Crystal, Symmetry, System, Theory, Remark, r2SCAN final-state (FS) energy of CH4 split into neighbouring adsorbates [eV]
CaZn2N2, P-3m1, (0001) slab, r2SCAN meta-GGA, "on (0001), C next to Zn, H to N", -0.14
CsCl-type OsSi, -, (110) slab, r2SCAN meta-GGA, "on (110), nearest to Os", 0.02
SrO, P-3m1, (01-12) slab, r2SCAN meta-GGA, "on (01−12), C next to Sr, H to O", 0.00
Y3Zr2Sn2Sb, I4/mmm, (001) slab, r2SCAN meta-GGA, "on the Y side of (001), next to Y", 0.85
TiSi15C16, I-43m, (110) slab, r2SCAN meta-GGA, "on the TiSi3C4 side of (110), C next to Ti, H to C", -0.78
Ba6HfO8, Fm-3m, (111) surface, r2SCAN meta-GGA, "on (111), C next to Ba, H to O", 0.01
ThIr2As, Cmcm, (010) surface, r2SCAN meta-GGA, "on the Th side of (010), C next to Th, H to Ir", -0.18
Ag2HgGeTe3Se, Cm, (010) slab, r2SCAN meta-GGA, "on (010), C next to Ag, H to Te", 1.58
Pd7Se4, P21212, (101) slab, r2SCAN meta-GGA, "on (101), next to Pd", 0.65
HfAl4C4, P-3m1, (0001) slab, r2SCAN meta-GGA, "on the second side of (0001), C next to Al, H to C", 0.64
Sc5Si6, Cmmm, (010) slab, r2SCAN meta-GGA, "on the second side of (010), nearest to Sc", 0.44
TiPtGa, P63/mmc, (0001) slab, r2SCAN meta-GGA, "on the second side of (0001), nearest to Pt and Ti", 0.24
LuRh2B2, I4/mmm, (001) surface, r2SCAN meta-GGA, "on (001), nearest to B and Lu", -0.62
Rh5Ge3, Pbam, (041) surface, r2SCAN meta-GGA, "on (041), nearest to Rh", -0.13
Ba3GeO, Pnma, (100) slab, r2SCAN meta-GGA, "on (100), C next to Ba, H to O", 0.53
WZ InP, -, (10-10) slab, r2SCAN meta-GGA, "on (10−10), nearest to In and P", 1.32
HfGa7Sb8, F-43m, (111) slab, r2SCAN meta-GGA, "on the second side of (111), C next to Ga, H to Hf and Sb", 1.04
LiRhPd3Zn3, R-3m, (10-11) slab, r2SCAN meta-GGA, "on the RhPdZn2 side of (10−11), C next to Rh, H to Pd and Rh", 0.19
Mo2Ru5Zn3, Cmcm, (001) slab, r2SCAN meta-GGA, "on (001), nearest to Ru", 0.41
Co4Ni4IrCu3, P-3m1, (0001) slab, r2SCAN meta-GGA, "on (0001), C next to Ir, H to Cu and Ir", 0.01
PdSe, P42/mmc, (110) slab, r2SCAN meta-GGA, "on (110), next to Pd", 1.29